DFT results

Ag5In2 [Cccm] | HSE06 | calculated band gap 0.00 eV
HgSb2SeSCl2 [Cm], biaxial ε_∥ = +1%, (100) plane | HSE06 | lattice constant a 15.01 Å | lattice constant b 3.961 Å | lattice constant c 7.774 Å | density 4.729 g/cm³ | mean distance to the nearest neighbour 2.747 Å | shortest distance from Hg to its first shell of neighbours 3.567 Å
CoPd4Ni2Au [P4mm] | LDA | density of states within about 0.2 eV of the Fermi level 1.308 states/eV per atom | spin polarisation near the Fermi level -67.35 % | largest spin moment on one atom 1.906 μB
Be2Ge2P3Sb [C2] | PBEsol | bulk modulus 79 GPa
NaNbWO6 [P-421m], biaxial ε_∥ = +0.5%, (001) plane | PBEsol (remark: doubtful) | electron effective mass 0.85 electron masses
rock-salt gallium antimonide | PET-OMAD-S (machine-learned potential) | volume 23.1 Å³ per atom
NbW3S5Te3 [P3m1] | r2SCAN+D3(BJ) | volume 20.8 Å³ per atom
Hf2Zr6ON [Fm-3m], uniaxial strain ∥ [110]: +0.5% | AM05 | density of states within about 0.2 eV of the Fermi level 0.793 states/eV per atom
TaNbVWTe8 [Cm], biaxial ε_∥ = +1.5%, (100) plane | HSE06 (remark: doubtful) | magnetic moment 0.11 μB per atom
magnesium telluride [R3m] | r2SCAN | elastic constant C33 62.32 GPa | elastic constant C44 11.62 GPa | Poisson's ratio (Hill average) 0.340 | longitudinal speed of sound in a polycrystal 3.849 km/s | transverse speed of sound in a polycrystal 1.894 km/s | elastic Debye temperature 195.8 K
C7H5NO5 [P-1] | SevenNet-0+D3(BJ) (machine-learned potential) | formation energy -0.47 eV per atom
Y2CuAgSe4 [Pm], biaxial ε_∥ = -1.2%, (001) plane | r2SCAN (remark: doubtful) | electron effective mass 0.81 electron masses